Simulation summary

HSE predicts that Cs3VF6 [P21/c] has a theoretical band-gap energy of 3.73 eV.

r²SCAN predicts that UNi4Al [No. 216] has a D(EF) with spin-orbit interaction of 0.74 per eV per atom.

r²SCAN predicts that Sr3Rh2Cu [R-3c] has a bare intraband plasma frequency ħω_p of 3.50 eV, a minimum principal-axis bare plasma energy ħω_p,min of 1.71 eV, a lowest plasmon energy of 7.76 eV, a solar absorptance of an opaque sample of 51 %, a T_lum (film thickness 10 nm) of 41 % and a hyperbolic spectral bandwidth Δ(ħω) of 0.00 eV.

r²SCAN with spin–orbit coupling predicts that ordered inverse spinel zinc orthostannate [No. 91] has a spin-splitting energy ΔE (VB) of 3 meV and a conduction band spin-splitting energy of 0.00 meV.